Calculated properties

aqueous cleavage of the Si-O bond of Si(CH3)2-O in the ring Si(CH3)2O(SiH2O) (a cluster model of a low-k organosilicate) by water, 3 further explicit waters, in pure water, associative path by ωB97M-V/C-PCM//B3LYP-D4 (remark: this method missed its lab check; the change with temperature is unreliable) -> log10 of the reaction rate per bond in 1/s from the Eyring equation for pure water at 80 °C 2.0, log10 of the reaction rate per bond in 1/s from the Eyring equation for pure water at 160 °C 2.5